Calculated properties

Crystal  Space group  measured  Theory  Shear modulus [GPa]  Young's modulus [GPa]
CdNiO3  R-3  -  r2SCAN+U+rVV10  57  156
Li2Mg4Pd4GeSb3  Cmm2  -  r2SCAN+rVV10  40  104
Rh8ZnGeSi2  Pm  -  r²SCAN  85  226
Ni3In2Ga  P-6m2  -  GGA-PBEsol  60  156
In(TeO3)F  Pnma  -  r2SCAN+rVV10  23  58
Ti2V8O15  C2/c  -  r²SCAN  98  257
CeAlBO5  C2/c  -  r²SCAN  85.4  224
Mo8BS16Br3  R32  -  r2SCAN+rVV10  23  58
Sr4HfSb4  P-43n  -  r2SCAN+rVV10  19  48
PbCu2MoO6  Pbca  -  r2SCAN+U  28  70
AgZnPS4  I-4  -  r2SCAN+rVV10  16  43
β-NaFeO2-type cadmium germanium nitride  -  -  r²SCAN  76  196
Be5Al6O14  P1  -  r²SCAN  111  268
ZnCo3Te4  P-43m  -  r²SCAN  22  57
wurtzite aluminium arsenide  P63mc  AlAs (F-43m): shear modulus 44 GPa, Young's modulus 116 GPa  r2SCAN+rVV10  43  109
KZrS2  R-3m  -  r²SCAN  39  96